Computed values

## elementary step BHOH* + * → BOH* + H* on Mo(111)
harmonic transition-state theory on RPBE//rev-vdW-DF2 results
decadic logarithm of the forward rate coefficient in s⁻¹ at 200 °C: 11.1
decadic logarithm of the forward rate coefficient in s⁻¹ at 300 °C: 11.5
decadic logarithm of the forward rate coefficient in s⁻¹ at 400 °C: 11.7
log10 of the site-normalized backward rate constant in s⁻¹ at unit coverages, 300 °C: 10.0

## amorphous indium-zinc oxide (1:1 In:Zn), In atom (bonded to 5 O; to 6 O without the defect; 2.46 Å from the defect) at an O vacancy (charge +2; the missing O was bonded to 4 In; nearest metals In at 2.3 Å, In at 2.3 Å, In at 2.3 Å, In at 2.5 Å and In at 3.3 Å)
r²SCAN results
remark: not checked against measurements; a learned potential made the glass; the structure isn't a minimum in HSE06; includes a lasting rearrangement of the glass; without the cell's charged background, about 0.2 eV higher per unit of positive charge; with the core hole its sign may differ
initial-state chemical shift of the In 1s binding energy from its mean in the defect-free film: -0.06 eV
initial-state indium 1s core-electron binding energy minus that of the same atom without the defect: 0.21 eV

## rock-salt tin monophosphide (#225), averaged over orientations, single crystal with fully diffuse surfaces
PBEsol + a Boltzmann size-effect model results
remark: not checked against measurements; its bulk resistivity comes from a calculation that missed its lab check
line resistivity at 295 K (5 nm CD, aspect ratio 1): 25.8 μΩ·cm
line resistivity at 295 K (10 nm CD, aspect ratio 1): 16.1 μΩ·cm
line resistivity at 295 K (20 nm CD, aspect ratio 1): 11.3 μΩ·cm
line resistivity at 295 K (50 nm CD, aspect ratio 1): 8.48 μΩ·cm

## H–Si(100)(2×1) with one Si–H bond per dimer atom, C atom (in C13H17HfO; bonded to 3 H and O) of the adsorbed product of the step Si-H* + Hf(MeCp)2Me(OMe) → Si-Hf(MeCp)2(OMe)* + CH4, coverage 0.85 per nm²
r²SCAN on r²SCAN+rVV10 geometries results
remark: the product may have lower forms
ground-state partial charge on C from Bader analysis: 0.61 e
Bader atomic charge q(C) in the core-hole final state, hole charge counted: -0.52 e
Bader electrons gained by the adsorbate upon core-hole creation (overestimates the charge transfer): 0.16

## hydroxylated α-Al2O3(0001) with 15.3 bridging OH/nm², after substitution of 0.7 OH/nm² by Cl, 1.37 nm² cell
r²SCAN+rVV10 results
mean Bader charge per added chlorine atom bonded to 1 Al: -0.83 e
mean Cl-Al bond length for added Cl bonded to 1 Al: 2.433 Å

## clean (0001) surface of ruthenium in comparison with amorphous SiO2 bearing 4.1 OH per square nanometer, initial uptake of tricarbonyl(trimethylenemethane)ruthenium after the inhibitor aniline (100 Pa; a full layer wherever it stays), precursor at 10 Pa
transition-state theory on rev-vdW-DF2//r²SCAN+rVV10 (no better than guessing on published processes) results
remark: this method missed its lab check on sticking probabilities; first steps on ideal surfaces, not a film's selectivity; one patch of a glass that a learned potential made; the limits are for a further step that takes 1 s or no time; the reference surface relaxed to a lower form; the slab has a lower form; this approach missed its lab check on selectivity; uptake on Ru(0001) may be too high
lower bound on the uptake rate on Ru(0001) relative to that on SiO2 at 250 °C, as log10: 7.9
lower bound on the uptake rate on Ru(0001) relative to that on SiO2 at 350 °C, as log10: 7.5
upper bound on log10 of the uptake-rate ratio, Ru(0001) to SiO2, at 250 °C: 10.3
upper bound on log10 of the uptake-rate ratio, Ru(0001) to SiO2, at 350 °C: 11.6

## t-zirconia, substitutional sodium impurity at the zirconium site
HSE results
remark: a charge may not be stable; the host's gap may be too narrow
ε(−/3−) − E_v: 1.65 eV
E_c − ε(−/3−): 4.09 eV

## gas-phase reaction AlMeF2 → AlF2 + Me
a collision-limit estimate on ωB97M-V//PBE0-D3(BJ) results
remark: not checked against measurements
upper limit of log10 k∞ (k∞ in s⁻¹) at 200 °C: -22.3
upper limit of log10 k∞ (k∞ in s⁻¹) at 300 °C: -15.3
upper limit of log10 k∞ (k∞ in s⁻¹) at 400 °C: -10.3

## TaCl5 on hydroxylated α-cristobalite SiO2(101) with 4.9 Q3 silanols per nm², coverage 0.61 per nm², intact
r²SCAN+rVV10 results
d_min(Ta_ads-O_surf): 2.27 Å
shortest H-bond distance r(H···Cl), surface O-H donor: 2.39 Å
largest Ta-Cl bond length change upon adsorption: 0.088 Å

## SiCl2I* on Si-terminated CoSi2(111)
rev-vdW-DF2 results
remark: this method missed its lab check
formation energy relative to HCl(g), SiH4(g), HI(g) and H2(g): -3.46 eV

## monoclinic gallium oxide, interstitial carbon atom, net spin 1 μB at charge +3 and 0 μB at charge +2, in a metastable form at charge +3
r²SCAN results
remark: one charge is never the lowest (negative U); one vibration describes it poorly; such values missed their lab check
effective phonon frequency ħΩ for charge state +3 in the +3/+2 configuration coordinate diagram: 32 meV
Huang–Rhys factor on the q = +2 potential energy surface, starting from the q = +3 structure: 45
effective phonon frequency ħΩ for charge state +2 in the +3/+2 configuration coordinate diagram: 44 meV

## diamond-cubic Ge (Fd-3m), N on Ge's site next to interstitial H, at the measured lattice, charge 0, C3v symmetry, local vibrational mode: the highest of 4, mainly a stretch of N-H
r²SCAN results
fraction of the mode's kinetic energy localized on the defect's H atom: 0.93
fraction of the mode's kinetic energy localized on the defect's N atom: 0.07
angle between ⟨111⟩ and the displacement of the defect H atom: 0 deg

## Si0.5Ge0.5(100)(2×1) with one H at each end of every dimer, after taking up 2.4 × 10¹⁴ HF/cm², recoil ejection of SiF3 from the surface, kick along the outward normal to the group SiF3 as a whole, which has 1 Si-Ge bond to the surface and whose Si lies 1.01 Å below the highest atom, 1.22 nm² cell at 0 K, one trajectory after a recoil of 4.088 eV
r²SCAN molecular dynamics results
maximum retarding force on the recoiling SiF3 fragment: 2.00 eV/Å
SiF3 displacement along the outward normal at peak force: 0.77 Å
ejection angle from the surface normal as the SiF3 clears the surface: 29 deg
in-plane COM kinetic energy of the outgoing SiF3 as it escapes the surface: 0.08 eV
kinetic energy of SiF3 in its center-of-mass frame as it clears the surface: 0.06 eV
kinetic energy of the substrate when the SiF3 group clears the surface: 0.20 eV

## a free-standing (111) film of 5 cation layers cut from polar orthorhombic (Pca21) Hf0.5Zr0.5O2, polar axis c, Hf and Zr in alternate planes, with 1 × (OH⁻ added on the positive face and H⁺ added on the negative face) per 45 Å² cell
one-shot HSE06 on r²SCAN+rVV10 orbitals and geometries results
remark: this method missed its lab check; sensitive to the arrangement of H; the k-mesh can miss a band edge
ionization energy from the bulk VBM at the positive polar surface: 7.72 eV
IE from the bulk valence band edge (P⁻ face): 7.17 eV

## SiHCH3* → SiCH3* + H* on the Si-terminated TaSi2(10-12) surface
optB88-vdW//rev-vdW-DF2 results
remark: the same calculation in rev-vdW-DF2 missed its lab check; the surface itself rearranges
transition-state energy relative to the adsorbed reactant: 0.21 eV

## bare (100) face of TiN, reaction [C2H5O]* + Ru(dmbd)(CO)3 → [C2H5O]Ru(dmbd)(CO)2* + CO (Ru(dmbd)(CO)3 = tricarbonyl(2,3-dimethylbutadiene)ruthenium) at a full inhibitor layer of ethanol (bound by EtOH → C2H5O* + ½ H2; 6.7 per nm²), less one molecule per cell,, 1.78 nm² cell, gas at 10 Pa
transition-state theory on optB88-vdW//r²SCAN+rVV10 results
remark: not checked against measurements; a higher saddle may lie on the way; an unconfirmed saddle; its electronic state is in doubt; with estimated vibrations
base-10 logarithm of the per-site net rate in s⁻¹ at 150 °C, assuming no competing reactions: -26.1
base-10 logarithm of the per-site net rate in s⁻¹ at 250 °C, assuming no competing reactions: -21.7
base-10 logarithm of the per-site net rate in s⁻¹ at 350 °C, assuming no competing reactions: -18.8